Computed values

Q: What does r2SCAN on r2SCAN+rVV10 geometries give for an F atom (in FN; bonded to N) of reacted NF3 (split into FN (on Ge and Si), F (on Si) and F (on Ge)) on uncovered (100) face of Si0.5Ge0.5, reconstructed into asymmetric dimers with primitive (2×2) periodicity (surface coverage 0.82 nm⁻²) (remark: one random arrangement of the alloy; other products may be lower)?
A: The F Bader charge (ground state) is -0.39 e.

Task: estimate the r2SCAN on r2SCAN+rVV10 geometries result for an F atom (bonded to Mo; accepting an H bond from O; one of 4 alike) of intact adsorbed MoF6 on La2O3(0001) (hexagonal, hydroxylated, 10.0 OH/nm²) (surface coverage 0.83 nm⁻²) (remark: one of several forms of this termination; the surface is metastable, as it has a lower form; a bond of the surface opens; a little less sure, as it converged slowly).
Answer: final-state partial charge on F from Bader analysis, including the charge of the core hole 0.03 e and Bader electron gain ΔN of the adsorbate in response to core ionization (overestimates the transferred charge) 0.28

Q: What does r2SCAN on r2SCAN+rVV10 geometries give for an F atom (in F4W; bonded to W, and to Hf of the surface; F-W 2.02 Å, F-surface Hf 2.17 Å) of the adsorbed product of the step WF5* → WF4* + F* (earlier: WF6 dissociates at its bond to F) on HfO2(-111) (monoclinic, clean surface) (surface coverage 0.76 nm⁻²) (remark: the product may have lower forms)?
A: The F Bader charge (ground state) is -0.71 e, the final-state partial charge on F from Bader analysis, including the charge of the core hole is 0.00 e and the Bader electron gain ΔN of the adsorbate in response to core ionization (overestimates the transferred charge) is 0.29.

Task: estimate the r2SCAN on r2SCAN+rVV10 geometries result for a surface F atom (bonded to Al; 0.1 Å below the adsorbate-free surface's top heavy atom; one of 4 alike) beside intact adsorbed H2S on partially F-terminated AlN(0001) (three F to every four top Al atoms) (surface coverage 1.00 nm⁻²) (remark: the slab has an unscreened polarization field; a bond of the surface opens).
Answer: F Bader charge (ground state) -0.86 e, final-state partial charge on F from Bader analysis, including the charge of the core hole -0.01 e and full span of initial-state F 1s XPS shifts within the set of like atoms (highest − lowest) 0.32 eV